Simulation summary

Q: What does r2SCAN give for amorphous Al₀.₄₂La₀.₃₇Si₀.₂₁O₁.₆₀₅ (remark: a learned potential made the glass)?
A: The formation energy per atom is -3.337 eV per atom.

Q: What does r2SCAN give for non-crystalline SiAlTiOx (Si:Al:Ti = 64:30:6) (remark: a learned potential made the glass)?
A: The formation energy per atom is -2.96 eV per atom.

Q: What does r2SCAN give for amorphous La₀.₅Al₀.₃₈Si₀.₁₂O₁.₅₆ (remark: a learned potential made the glass)?
A: The formation energy per atom is -3.41 eV per atom.

Q: What does r2SCAN+D3 give for amorphous Sb20Te52S28 (remark: a learned potential made the glass)?
A: The formation energy per atom is -0.0190 eV per atom.

Task: estimate the r2SCAN result for amorphous SiOxNy (O:N = 68:32) (remark: a learned potential made the glass).
Answer: formation energy per atom -2.197 eV per atom

Task: estimate the r2SCAN result for amorphous Al₀.₇₅Si₀.₂₅O₁.₆₂₅ (remark: a learned potential made the glass).
Answer: formation energy per atom -3.054 eV per atom

Task: estimate the r2SCAN+D3 result for amorphous As24Ge11.5Sb10Te54.5 (remark: a learned potential made the glass).
Answer: formation energy per atom 0.0653 eV per atom

Q: What does r2SCAN give for amorphous Si90Mg10 oxynitride with 6% N (remark: a learned potential made the glass)?
A: The formation energy per atom is -2.782 eV per atom.

Q: What does r2SCAN+D3 give for amorphous Ga₀.₀₈Ge₀.₃₄Te₀.₅₈ (remark: a learned potential made the glass)?
A: The formation energy per atom is -0.0150 eV per atom.